Simulation summary

At the RPBE//rev-vdW-DF2 level, the surface step NH3* + I* → NH2* + HI* on the Al-terminated (110) surface of D0_23 ZrAl3 (remark: not checked against measurements) shows a surface reaction energy ΔE, each adsorbate in its own cell of 1.09 eV.
According to collision-limit rate theory on PW6B95-D3(BJ)//ωB97X-D3(BJ), the vapor-phase conversion of Ti(CH3)2Br2 and Al(CH3)3 into Ti(CH3)3Br and Al(CH3)2Br by exchange of ligands (remark: not checked against measurements; no saddle was found, and the real rate may be far lower) has an upper bound on log10(k∞/cm³ molecule⁻¹ s⁻¹) at 100 °C of -11.7, an upper bound on log10(k∞/cm³ molecule⁻¹ s⁻¹) at 200 °C of -11.0, an upper bound on log10(k∞/cm³ molecule⁻¹ s⁻¹) at 300 °C of -10.6 and an upper bound on log10(k∞/cm³ molecule⁻¹ s⁻¹) at 400 °C of -10.3.
At the optB88-vdW//rev-vdW-DF2 level, the reaction Al(CH3CH(CH2)CH3)2Cl* → Al(CH3CH(CH2)CH3)Cl* + CH3CH(CH2)CH3* on Al-terminated NiAl(100) (remark: this method puts whole depositions too far uphill) shows a surface reaction energy ΔE, each adsorbate in its own cell of -0.47 eV.
At the r2SCAN+rVV10 level, the band of the rock of SiH2 bonded to Cl and Ge (one mode per cell) at the reacting site after the step SiH3Cl(g) → SiH2Cl* + H* (at neighbouring atoms of two dimers in one row (bare Si and bare Ge)) on clean Si(001)-2×1 (2.4 nm² cell) (remark: the product may have lower forms) shows a harmonic wavenumber of 476 cm^-1 and a harmonic vibrational frequency upon H-to-D isotopic substitution of 366 cm^-1.
According to DD-RSH-CAM, a P substitutional on Al in Al2SbAs in P-4m2, No. 115 (an ordered alloy) has a highest thermodynamically stable charge state of 2 e and a minimum stable charge q_min of 0.00 e.
At the GGA-PBEsol level, diffusion of the pair of substitutional Ti and a vacancy on Si sites in bulk C11b MoSi2 (remark: not checked against measurements) shows a migration activation energy of 1.11 eV.
According to DD-r2SCAN, Ir on Ti's site in rutile TiO2 in P42/mnm (net spin 3 μB at charge +2 and 2 μB at charge +1) (remark: depends on the cell's size; the host also self-traps holes; such barriers missed their lab check, and real ones can be far lower) has an activation barrier for capture of a hole at charge +1, Marcus model of 0.02 eV.
According to r2SCAN+rVV10, the reaction O-In(NMe2)2* + H2O → O-In(NMe2)(OH)* + HNMe2 (co-reactant's ligand exchange; following O-H* + In(NMe2)3 → O-In(NMe2)2* + HNMe2; the grafted In is bonded to one O and one OH of the surface) on wurtzite-phase ZnO(0001) ALD starting surface with 5.6 bridging hydroxyls (OH) per nm² (1.08 nm² cell) (remark: not checked against measurements; the polar slab has an unscreened field; the reference surface relaxed to a lower form) has an adsorption energy before reaction (negative if bound) of -1.24 eV, a ΔE_rxn from the separated reactants to the separated products of 0.03 eV, a reaction energy for the lowest-energy site found, between separated reactants and separated products of -0.39 eV, an energy of the adsorbed products relative to the separated reactants, before desorption of -1.33 eV and an E_des of the gaseous product of 1.36 eV.
At the PBE0-D3(BJ)/SMD//B3LYP-D4 level, the aqueous cleavage of the B-O bond of B(OH)F-OSi(OH)3 (a cluster model of borosilicate glass) by water (helped by NH3) (3 further explicit waters, etchant at 1 mol/L, associative path) (remark: this method missed its lab check) shows a Gibbs free energy barrier at 25 °C (largest rise from the reactants or any preceding minimum) of 56.4 kJ mol⁻¹ and a lg(k/s⁻¹) per bond from Eyring theory at 25 °C and c(etchant) = 1 mol/L of 2.9.
According to RPBE//rev-vdW-DF2, Ru–ring bond cleavage in Ru(cyclo[CH2CHCHCHCHCH])(CO)3* yielding Ru(CO)3* and cyclo[CH2CHCHCHCHCH]* on an Al/Ru-terminated RuAl(110) slab (remark: this method puts whole depositions too far uphill; a ligand is bound by another atom than usual) has a surface reaction energy ΔE, each adsorbate in its own cell of -0.80 eV.
According to r2SCAN on r2SCAN+rVV10 geometries, a surface O atom (bonded to 2 Hf, and to Ta of the adsorbate; 0.2 Å above the adsorbate-free surface's top heavy atom) beside the adsorbed product of the step Ta(NMe2)5 → Ta(NMe2)4* + NMe2* on pristine (-111) facet of m-HfO2 (coverage 0.76 per nm²) (remark: the product may have lower forms) has a Bader effective charge of oxygen in the ground state of -1.26 e and a Bader charge on core-ionised O, counting the hole's positive charge of -0.79 e.
At the HSE06 on r2SCAN geometries level, an O atom (bonded to 1 In and 2 Ga; 2.60 Å from the defect) at interstitial H (charge -1; as H on metal; nearest metals Ga at 1.6 Å, Ga at 1.7 Å, Ga at 2.7 Å, Ga at 3.1 Å and Ga at 3.1 Å) in amorphous indium gallium oxide with an atomic In:Ga ratio of 1:5 (remark: such values missed their lab check; a learned potential made the glass; usually not the lowest form at this charge) shows a ¹⁷O quadrupolar coupling constant C_Q of 5.80 MHz.
According to HSE06 ΔSCF on r2SCAN+rVV10 geometries, a C atom (in C9H21O3Ti; bonded to 3 H and C; one of 6 alike) of the adsorbed product of the step O-H* + Ti(OiPr)4 → O-Ti(OiPr)3* + iPrOH on OH/H-terminated Ge(100)-(2×1) (one of each per dimer, all OH on the same side of the dimer row) (coverage 0.78 per nm²) (remark: not checked against measurements; the product may have lower forms) has a core-level C 1s binding-energy shift (relative to C bonded to 3 H and C in gaseous Ti(OiPr)4) of -0.66 eV.
According to r2SCAN+rVV10//rev-vdW-DF2, the step with initial state CH* and final state C* + H* on Ir (100) (remark: not checked against measurements) has a surface reaction energy ΔE, each adsorbate in its own cell of 0.01 eV.
According to RPBE on rescaled r2SCAN geometries, the V_Si–Cl complex in dinickel silicide (Ni2Si) in Pnma, No. 62 (Cl next to 9 Ni) (remark: not checked against measurements; the small cell strains the interstitial, raising its energy) has a ZPE-uncorrected E_bind(Cl_i–vacancy) with attraction taken as positive of 3.82 eV and a vacancy trap binding energy for the chlorine interstitial (attraction positive, r2SCAN ZPVE included) of 3.84 eV.
According to r2SCAN+rVV10 with PBEsol's Born charges and ε∞, Ruddlesden-Popper Ca4Hf3O10 ((001) film at 0% biaxial strain, space group P21/c, the ideal Ruddlesden-Popper cell's axes a ≤ b, single domain at 0 K and fixed strain) (remark: not checked against measurements; the Ruddlesden-Popper cell can't hold tilts that may lower it) has a through-thickness large-signal dielectric constant κ for a ±1 MV/cm field swing of 21.5, an out-of-plane ΔP at 1 MV/cm of 1.82 μC cm⁻² and an out-of-plane Wst at 1 MV/cm of 0.92 J/cm³.